Computed values

With PBEsol, we obtain for the (11-20) WC-type tantalum carbide surface (slab thickness = 6.0 Å) a density of states within about 0.2 eV of the Fermi level of 0.493 states/eV per atom. Calculations on GeSiC in P3m1 with PBEsol yield a density of states within about 0.2 eV of the Fermi level of 0.184 states/eV per atom.